- TlCuAl₂Te₄ (001) surface (space group I-4m2): r²SCAN+rVV10 semilocal ionisation energy 3.54 eV, semilocal electron affinity 2.76 eV
- CaNd₂Pd₂ (space group R-3): r2SCAN volume 26 Å³/atom
- Ba₃(AsO₄)₂ (space group R-3m): DD-r²SCANH with spin-orbit coupling calculated band gap 8.0 eV
- YMo₂ (331) surface (space group Fd-3m): PBE surface energy 1.9 J/m2